Calculated properties

| compound | space group | case | functional | electronic DOS in a window of about ±0.4 eV centered on the Fermi energy [states/eV per atom] |
|---|---|---|---|---|
| Ti3PtSi4 | Pm | neutral Ti vacancy (site 2 of 3), 32-atom cell | PBEsol | 0.558 |